DFT results

[AM05] orthorhombic GaAlSb₂ in Pmm2, no. 25: direction-averaged hole mass mh (harmonic mean) = 0.103 m₀